{"formula": "monoclinic Cs3ErY2Te6", "sg": "C2/m", "xc": "hybrid DFT (HSE06)", "remark": "4f levels left out", "calculated bandgap [eV]": 1.93}
{"formula": "hexagonal TlYSeS", "sg": "P-6m2", "xc": "hybrid DFT (HSE06)", "calculated bandgap [eV]": 1.84}
{"formula": "SrCuBr3", "sg": "Pna21", "xc": "r2SCAN+rVV10", "calculated bandgap [eV]": 2.91}
{"formula": "monoclinic Rb3LiOsO4", "sg": "C2/c", "xc": "hybrid DFT (HSE06)", "calculated bandgap [eV]": 2.12}
{"formula": "monoclinic Y4Ni4In", "sg": "C2/m", "xc": "DFT (r2SCAN)", "calculated bandgap [eV]": 0.00}
{"formula": "monoclinic Ca3Sm2PuN6", "sg": "C2/m", "xc": "hybrid DFT (HSE06)", "remark": "4f levels left out", "calculated bandgap [eV]": 1.36}
{"formula": "rhombohedral LaCoNi2", "sg": "R-3m", "xc": "DFT (r2SCAN)", "calculated bandgap [eV]": 0.00}
{"formula": "PdAlPaO6", "sg": "P312", "xc": "DFT (r2SCAN)", "calculated bandgap [eV]": 2.00}
{"formula": "tetragonal Pb4GeS5", "sg": "I4", "xc": "r2SCAN+rVV10", "calculated bandgap [eV]": 0.75}
{"formula": "Hf3RuPd2", "sg": "P4/mmm", "xc": "DFT (r2SCAN)", "calculated bandgap [eV]": 0.00}
{"formula": "monoclinic SrNi(PO4)2", "sg": "C2/m", "xc": "hybrid DFT (HSE06)", "calculated bandgap [eV]": 2.09}
{"formula": "TlCuHfSeS2", "sg": "Cmcm", "xc": "hybrid DFT (HSE06)", "calculated bandgap [eV]": 1.34}
{"formula": "orthorhombic YPSe", "sg": "Pnma", "xc": "hybrid DFT (HSE06)", "calculated bandgap [eV]": 0.00}
{"formula": "RbNa2I3", "sg": "Immm", "xc": "hybrid DFT (HSE06)", "calculated bandgap [eV]": 4.43}
{"formula": "orthorhombic PuO2Cl2", "sg": "Pnma", "xc": "hybrid DFT (HSE06)", "calculated bandgap [eV]": 2.44}
{"formula": "tetragonal LiTb2CuO2Se2", "sg": "P-4m2", "xc": "hybrid DFT (HSE06)", "remark": "4f levels left out", "calculated bandgap [eV]": 2.94}